{"formula": "InCoO3", "sg": "Cmcm", "xc": "DFT-r2SCAN", "remark": "the magnetic order is undecided", "site magnetic moment (max.) [Bohr magnetons]": 2.54, "magnetization [T]": 0.00}
{"formula": "CoGd", "sg": "P63/mmc", "xc": "DFT-r2SCAN", "site magnetic moment (max.) [Bohr magnetons]": 7.32, "magnetization [T]": 1.80, "Fermi-level spin polarization magnitude [%]": 7, "energetic preference for ferromagnetism over the lowest-lying alternative ordering [meV per magnetic atom]": -125}
{"formula": "Al2MnCaO6", "sg": "P21/c", "xc": "r2SCAN+U", "remark": "the magnetic order is undecided", "site magnetic moment (max.) [Bohr magnetons]": 2.62}
{"formula": "FeBi2O5", "sg": "P1", "xc": "r2SCAN+U+rVV10", "remark": "the magnetic order is undecided", "site magnetic moment (max.) [Bohr magnetons]": 3.87, "energetic preference for ferromagnetism over the lowest-lying alternative ordering [meV per magnetic atom]": -45}
{"formula": "FeCuKO2F2", "sg": "P4/nmm", "xc": "r2SCAN+U", "site magnetic moment (max.) [Bohr magnetons]": 3.78, "magnetization [T]": 0.00, "energetic preference for ferromagnetism over the lowest-lying alternative ordering [meV per magnetic atom]": -113}
{"formula": "GeIrO3", "sg": "Pm", "xc": "DFT-r2SCAN", "site magnetic moment (max.) [Bohr magnetons]": 0.31, "Fermi-level spin polarization magnitude [%]": 17}
{"formula": "Sc2Fe4O9", "sg": "R-3c", "xc": "r2SCAN+U", "site magnetic moment (max.) [Bohr magnetons]": 4.02, "magnetization [T]": 0.00, "energetic preference for ferromagnetism over the lowest-lying alternative ordering [meV per magnetic atom]": -209}
{"formula": "TiNi2BiO6", "sg": "R3", "xc": "r2SCAN+U+rVV10", "remark": "the magnetic order is undecided", "site magnetic moment (max.) [Bohr magnetons]": 1.70, "magnetization [T]": 0.00, "energetic preference for ferromagnetism over the lowest-lying alternative ordering [meV per magnetic atom]": -5}